compound	functional	remark	result
a-Si0.56Zr0.24Al0.2O0.76N0.76	r²SCAN+rVV10	a learned potential made the glass	density 3.66 g/cm³
amorphous 64.9Ta2O5–15.3Ga2O3–19.8HfO2 (mol%)	r²SCAN+rVV10	a learned potential made the glass; this method failed its lab check; its conductivities tend to be low	Allen-Feldman thermal conductivity (600 K) 0.819 W/(m K)
amorphous Hf36Ta33Si31 oxide	r²SCAN+rVV10	a learned potential made the glass	mean Born charge (Hf) 4.88 e; mean Born charge (O) -2.19 e; mean Born charge (Si) 3.67 e; mean Born charge (Ta) 5.62 e
amorphous 55Ta2O5–26.4ZrO2–18.6HfO2 (mol%)	r²SCAN+rVV10	a learned potential made the glass	density 7.451 g/cm³; Young's modulus 105.043 GPa; mean coordination of the cations 5.916; mean bond length 2.018 Å; formation energy -3.195 eV/atom
amorphous 41.7Al2O3–33.1HfO2–15.7Sc2O3–9.4SiO2 (mol%)	r²SCAN+rVV10	a learned potential made the glass	density 4.861 g/cm³; Young's modulus 139.640 GPa; mean coordination of the cations 5.187; mean bond length 1.947 Å; formation energy -3.427 eV/atom
Zr65Ni35 metallic glass	r2SCAN	a learned potential made the glass	harmonic heat capacity (100 K) 0.221 J/(g K); harmonic heat capacity (150 K) 0.265 J/(g K); harmonic heat capacity (200 K) 0.284 J/(g K); harmonic heat capacity (250 K) 0.294 J/(g K); harmonic heat capacity (300 K) 0.299 J/(g K); harmonic heat capacity (400 K) 0.305 J/(g K)
a-As24Sb24Te29Se23	r²SCAN+rVV10	a learned potential made the glass	density 5.38 g/cm³
amorphous 91.3SiO2–8.7Na2O (mol%)	r²SCAN+rVV10	a learned potential made the glass	density 2.26 g/cm³
a-Si0.91Zr0.09O1.021N0.653	r²SCAN with HSE06's shift	a learned potential made the glass	computed Tauc gap 4.095 eV; refractive index at 633 nm 1.752
a-Si18Ge13Se47Te22	r²SCAN+rVV10	a learned potential made the glass	electronic dielectric constant 7.11; static dielectric constant 12.2
a-Sb15Si14Se71	r²SCAN+rVV10	a learned potential made the glass	density 4.252 g/cm³; Young's modulus 14.764 GPa; mean coordination 2.473; mean bond length 2.433 Å; formation energy -0.220 eV/atom
a-Hf0.61Ba0.39O0.739N0.581	r²SCAN+rVV10	a learned potential made the glass	harmonic heat capacity (500 K) 0.290 J/(g K); harmonic heat capacity (600 K) 0.298 J/(g K)